Computed values

bare AlN(10-10), ordered monolayer of the sulfonic acid C8H18O3S (R-SO3H → RSO3* + H*, R = octyl, H* on a surface anion) by optB88-vdW on rev-vdW-DF2 geometries (remark: not checked against measurements; a small difference, which magnifies errors) -> reaction energy per additional molecule as coverage goes from 2.59 to 3.24 nm⁻² (negative if favourable) -6.3 eV, reaction energy per additional molecule as coverage goes from 3.24 to 4.32 nm⁻² (negative if favourable) -3.5 eV
uncoated TiN(100) substrate, ordered monolayer of the thiol C11H22S (R-SH → RS* + ½ H2, R = undec-10-enyl) by BEEF-vdW on rev-vdW-DF2 geometries (remark: not checked against measurements; a small difference, which magnifies errors) -> reaction energy per additional molecule as coverage goes from 3.20 to 3.74 nm⁻² (negative if favourable) 0.4 eV, reaction energy per additional molecule as coverage goes from 3.74 to 4.48 nm⁻² (negative if favourable) -3.0 eV